First-principles data

formula, space group, case, functional, remark, work function [eV]
NbSn, "Cmcm, No. 63", "(001) face, 11.1 Å thin film", MS-PBEl, -, 3.59
MnP-type tungsten phosphide, "Pnma, No. 62", "(010) face, 6.5 Å thin film", r²SCAN, -, 4.61
SrIn5, "Cmmm, No. 65", "(100) face, 4.7 Å thin film", HISS, doubtful, 3.74
Ba4Sr2Ca3, "C2/m, No. 12", "(010) face, 7.0 Å thin film", r²SCAN, -, 2.48
MnRh3Ga2, "P-3m1, No. 164", "(11-20) face, 8.5 Å thin film", HSE06, -, 4.53
Ti2InN, -, "(11-20) thin film, thickness ≈ 9 Å, indices referred to the ordered cell, Sc substituted for the outermost In", PBEsol, -, 3.25
CrIrGa2, "Fm-3m, No. 225", "(110) face, 4.3 Å thin film", LDA, -, 4.83
MgSc3In, "Cmcm, No. 63", "(001) face, 4.6 Å thin film", PBEsol, -, 3.52